Simulation summary

We ran PET-OMat-S (machine-learned potential) on SrYAu$_{2}$Zn$_{2}$ in P$\bar{3}$m1 and found that its ΔH$_{f}$ is -0.7 eV atom⁻¹. We ran DFT-PBEsol on YIr$_{2}$GeP in I4mm and found that its ΔH$_{f}$ is -0.9 eV atom⁻¹. We ran DFT-PBEsol on Cs3TeO4H in P-43m and found that its ΔH$_{f}$ is -1.2 eV atom⁻¹. We ran N12 on Na$_{2}$HgS$_{2}$ in I4/mmm and found that its ΔH$_{f}$ is -0.7 eV atom⁻¹. When Zr$_{3}$Pb in P6$_{3}$/mmc is calculated with DFT (LDA), the ΔH$_{f}$ is -0.2 eV atom⁻¹. When InB$_{4}$PSb$_{4}$ in I$\bar{4}$ is calculated with DFT (r2SCAN), the ΔH$_{f}$ is 0.3 eV atom⁻¹. When CaAuAs in P6$_{3}$mc is calculated with DFT (LDA) (remark: doubtful: it includes the strain energy of another functional's geometry), the ΔH$_{f}$ is -0.9 eV atom⁻¹. When K3NaN4Br2 in Cm is calculated with PET-MAD-S 1.6 (machine-learned potential), the ΔH$_{f}$ is -0.9 eV atom⁻¹. We ran DFT (r2SCAN) on Ta$_{2}$CuPdAl$_{2}$ in C2/m and found that its ΔH$_{f}$ is -0.4 eV atom⁻¹. We ran PET-OMAD-S (machine-learned potential) on IrCu2Al in P2/m and found that its ΔH$_{f}$ is -0.3 eV atom⁻¹. When Cd2SeTe in I-42d is calculated with SCAN+rVV10, the ΔH$_{f}$ is -0.5 eV atom⁻¹. When Al3Sn in Pm-3m is calculated with RPA@r²SCAN, the ΔH$_{f}$ is 0.2 eV atom⁻¹. We ran TM on HfCdNAs in R$\bar{3}$m (remark: doubtful: it includes the strain energy of another functional's geometry) and found that its ΔH$_{f}$ is -0.8 eV atom⁻¹. When ZrMo$_{3}$N$_{2}$ in Amm2 is calculated with DFT-PBEsol, the ΔH$_{f}$ is -0.6 eV atom⁻¹. When CrAl$_{2}$Ga$_{2}$ in Fmmm is calculated with DFT-PBEsol, the ΔH$_{f}$ is -0.1 eV atom⁻¹. We ran DFT-PBEsol on RbCdIrH$_{6}$ in F$\bar{4}$3m and found that its ΔH$_{f}$ is -0.1 eV atom⁻¹. When KIrSe2 in R3m is calculated with DFT (LDA) (remark: doubtful: it includes the strain energy of another functional's geometry), the ΔH$_{f}$ is -0.6 eV atom⁻¹. When InAl$_{2}$BSb$_{4}$ in Amm2 is calculated with DFT-PBEsol, the ΔH$_{f}$ is 0.2 eV atom⁻¹. When HfTiZnCu in P4mm is calculated with mBEEF, the ΔH$_{f}$ is -0.2 eV atom⁻¹. We ran WC on Sr2Zn3Al5 in P-4m2 and found that its ΔH$_{f}$ is -0.3 eV atom⁻¹. When MgSc$_{4}$C$_{2}$S in P$\bar{6}$m2 is calculated with PET-OMat-S (machine-learned potential), the ΔH$_{f}$ is -0.9 eV atom⁻¹. When Ca$_{4}$BiTe$_{2}$Cl in I4/mmm is calculated with PET-OMAD-S (machine-learned potential), the ΔH$_{f}$ is -1.5 eV atom⁻¹. We ran PET-MAD-S 1.6 (machine-learned potential) on CsZnSb in P$\bar{6}$m2 and found that its ΔH$_{f}$ is -0.5 eV atom⁻¹. We ran DFT-PBEsol on MgLu$_{2}$GeO$_{6}$ in R3 and found that its ΔH$_{f}$ is -2.9 eV atom⁻¹.